Simulation summary

| compound | symmetry | system | functional | remark | result | lab value |
|---|---|---|---|---|---|---|
| orthorhombic F6Mg2Zn | Pnnm, No. 58 | valence-band holes | r²SCAN + SOC | The holes are so heavy that they may hop rather than move in bands, which the calculation assumes | absolute Seebeck coefficient S(T = 900 K) at doping level N = 1e+18 cm⁻³ 850 uV/K; absolute Seebeck coefficient S(T = 900 K) at doping level N = 1e+19 cm⁻³ 651 uV/K; absolute Seebeck coefficient S(T = 900 K) at doping level N = 1e+20 cm⁻³ 452 uV/K; absolute Seebeck coefficient S(T = 900 K) at doping level N = 1e+21 cm⁻³ 251 uV/K | - |
| InAlS3 | Cmc21 | at 600 K | r²SCAN+rVV10 | - | a-axis lattice thermal conductivity 2.3 W/mK | - |
| delta1-MoN | - | - | DFT (r2SCAN) | - | ΔEf -0.41 eV/atom | MoN (phase not stated): formation enthalpy = -17 kcal/mol |
| triclinic F12Sb2Zn | P-1, No. 2 | - | r²SCAN+rVV10 | - | energy above the ground-state hull 0.0 meV per atom; E_coh 3.73 eV/atom; density ρ 4.67 g cm⁻³; ΔHf (incl. SOC) -2.528 eV/atom | - |